Computed values

| Crystal | Symmetry | Case | Method | Result |
|---|---|---|---|---|
| NaAg2IrCl8 | P2/m, monoclinic | - | r2SCAN+rVV10 | states at Fermi level with spin-orbit coupling 0.49 per eV per atom |
| Ag4Au | C2/m | - | DFT (r2SCAN) | field gradient Vzz (Au) -5.53 ×10²¹ V/m²; field gradient's asymmetry (Au) 0.09; quadrupole coupling size (Au) 73.2 MHz; highest NQR line (Au) 36.6 MHz |
| NaZn4As3 | R-3m, rhombohedral | - | HSE06+SOC | undoped conductivity over relaxation time (a, 300 K) 9.3e-06 ×10¹⁸ per Ω m s; undoped conductivity over relaxation time (c, 300 K) 3.2e-06 ×10¹⁸ per Ω m s |
| CoNiPt2 | P4/mmm, tetragonal | - | DFT (r2SCAN) | field gradient Vzz (Pt) 8.55 ×10²¹ V/m²; field gradient's asymmetry (Pt) 0.00 |
| Pd9Pt2Ag | P4/mmm | - | r2SCAN+SOC | orbital moments (spins along c, Pt) 0.160 μB; orbital moments (spins along a, Pt) 0.181 μB |
| Ag3MnBr2Cl6 | P-1, triclinic | - | r2SCAN+U+rVV10 | mean Bader charge (Ag) 0.73 e; mean Bader charge (Mn) 1.59 e; mean Bader charge (Br) -0.31 e; mean Bader charge (Cl) -0.52 e |
| Co3IrGa4 | I4/mmm, tetragonal | - | DFT (r2SCAN) | field gradient Vzz (Ir) -4.13 ×10²¹ V/m²; field gradient's asymmetry (Ir) 0.00; quadrupole coupling size (Ir) 81.5 MHz; highest NQR line (Ir) 40.8 MHz |
| CrNi2Rh | P4/mmm, tetragonal | - | DFT (r2SCAN) | energy above hull 41 meV/atom |
| AcMgOsO6 | P312 | - | r2SCAN shifted to the HSE06 gap | direct absorption at 589 nm 5.4 per μm |
| CoV3O8 | P1, triclinic | - | r2SCAN+U | net moment 0.08 μB per atom |
| Bi3Ga5O12 | Ia-3d, cubic | Sn atom occupying a Bi lattice site, in the growth that favours it most | r2SCAN with HSE06 band edges | formation energy with Fermi level at valence band top (charge +1) -0.44 eV |
| rhombohedral LaOF | - | F vacancy, in the growth that favours it most | r2SCAN with HSE06 band edges | formation energy with Fermi level in mid gap -1.01 eV |